Simulation summary

compound & functional & remark & result & measured \\
\hline
single-layer BiOI supported on TaN(100) & r2SCAN+rVV10 with HSE06 band edges & this method failed a lab check: a barrier's change between two contacts, against spectra & Schottky barrier to the valence band 2.852 eV & - \\
C2/m Ni$_3$Sn$_4$(001) on Fm$\bar{3}$m NiO(100) & r2SCAN+rVV10 & this method failed a lab check: work of separation & W$_{sep}$ 1.39 J m-2 & - \\
P6$_3$/mmc InGaO$_3$(11$\bar{2}$0) on P$\bar{4}$m2 InGaP$_2$(100) [zincblende (110)] & r2SCAN+rVV10 with HSE06 band edges & - & valence band discontinuity ΔE$_v$ (positive if higher in the film) -2.59 eV; conduction band discontinuity ΔE$_c$ (positive if higher in the film) -1.07 eV & - \\
a-HfO$_2$ with a CoIr overlayer & r2SCAN with HSE06 band edges & a learned potential made the glass; doubtful & Schottky barrier to the valence band 3.274 eV & - \\
film of Ti$_2$Ga on Ge(110) & r2SCAN with HSE06 band edges & this method failed its lab check & Schottky barrier to the conduction band 0.48 eV; Schottky barrier to the valence band 0.17 eV & - \\
a-GaO$_{1.29}$N$_{0.14}$/4H-SiC interface & r2SCAN with hybrid band edges & a learned potential made the glass; this method failed a lab check: barrier for electrons & conduction band discontinuity ΔE$_c$ (positive if higher in the insulator) -1.031 eV & - \\
I4/mmm VNi$_3$(101) on F$\bar{4}$3m GaP(110) & r2SCAN+rVV10 & this method failed a lab check: work of separation & W$_{sep}$ 3.47 J m-2 & - \\
F$\bar{4}$3m ZnS(110) on C2/c SnNb$_2$O$_6$(100) & r2SCAN+rVV10 with HSE06 band edges & - & valence band discontinuity ΔE$_v$ (positive if higher in the film) 0.24 eV; conduction band discontinuity ΔE$_c$ (positive if higher in the film) 1.16 eV & - \\
Cu(111) on Al2SiO5(001) (andalusite structure) & r2SCAN+rVV10 & - & interfacial separation 1.90 Å & - \\
P6$_3$/mmc PtSb(10$\bar{1}$0) on P6$_3$22 SrTa$_4$O$_{11}$(11$\bar{2}$0) & r2SCAN+rVV10 & - & shortest distance across the interface 1.97 Å & - \\
Pnma SnSe(100) on I$\bar{4}$2d CuBSe$_2$(110) & r2SCAN+rVV10 with HSE06 band edges & - & valence band discontinuity ΔE$_v$ (positive if higher in the film) 0.83 eV; conduction band discontinuity ΔE$_c$ (positive if higher in the film) -0.53 eV & - \\
P4$_2$/mnm SnO$_2$(101) on P6$_3$/mmc MoS$_2$(0001) & r2SCAN+rVV10 & - & W$_{sep}$ 0.43 J m-2; shortest distance across the interface 2.85 Å; dipole potential step across the interface 0.46 eV & - \\
a-Al$_2$O$_3$ with a crystalline TaZrC$_2$ overlayer, interfacial oxygen 4.5 nm⁻² & r2SCAN with HSE06 band edges & a learned potential made the glass; doubtful & Schottky barrier to the valence band 4.358 eV & - \\
Fm$\bar{3}$m SrTe(100) on F$\bar{4}$3m AlAs(110) & r2SCAN+rVV10 with HSE06 band edges & - & valence band discontinuity ΔE$_v$ (positive if higher in the film) 0.08 eV; conduction band discontinuity ΔE$_c$ (positive if higher in the film) 0.30 eV & - \\
a-Al$_2$O$_3$ with a Rh$_3$Cr overlayer & r2SCAN with HSE06 band edges & a learned potential made the glass; doubtful & Schottky barrier to the valence band 3.668 eV & - \\
a-Zr$_{0.9}$Si$_{0.1}$O$_{1.22}$N$_{0.52}$/single-layer MoS$_2$ interface & dielectric-dependent PBE0 & a learned potential made the glass; this method failed its lab check & theoretical band gap of the dielectric 4.060 eV & - \\
Re(0001) bonded to baddeleyite-structured ZrO$_2$(111) & r2SCAN+rVV10 with HSE06 band edges & - & Schottky barrier to the conduction band 1.49 eV & - \\
Fm$\bar{3}$m TaN(100)/R$\bar{3}$m RbNdSe$_2$(0001) interface & r2SCAN+rVV10 with HSE06 band edges & this method failed a lab check: a barrier's change between two metals on one substrate; 4f levels left out & Schottky barrier to the conduction band 2.39 eV; Schottky barrier to the valence band 0.12 eV & - \\
largely disordered Ca3Hf on amorphous ZrO2 with 4.5 O/nm² between them & r2SCAN with HSE06 band edges & a learned potential made the glass; doubtful & Schottky barrier to the valence band 4.422 eV & - \\
a-Hf$_{0.9}$Sc$_{0.1}$O$_{1.95}$/4H-SiC interface & dielectric-dependent PBE0 & a learned potential made the glass & theoretical band gap of the dielectric 6.060 eV & - \\
film of In on GaSb(100) & r2SCAN with HSE06 band edges & this method failed a lab check: a barrier's change between two contacts on one III–V crystal; this method failed a lab check: a barrier's change between two nitrides or other such compounds on Si or Ge & Schottky barrier to the conduction band 0.55 eV; Schottky barrier to the valence band -0.01 eV & In on GaSb: Schottky barrier for electrons = 0.6 eV (300 K, n-type, highest reported value) \\
a-SiO$_2$ with a W$_3$Be overlayer & r2SCAN with HSE06 band edges & a learned potential made the glass; doubtful & Schottky barrier to the valence band 5.168 eV & - \\
Cu(001) bonded to GaN(11$\bar{2}$0) & r2SCAN+rVV10 & this method failed its lab check & W$_{sep}$ 1.87 J m-2; metal–substrate work of adhesion W$_a$ (not exceeding 2σ_metal) 1.87 J m-2; contact angle 94 degrees & - \\
Rh(001) bonded to YF$_3$(111) & r2SCAN+rVV10 with HSE06 band edges & - & Schottky barrier to the conduction band 4.62 eV & - \\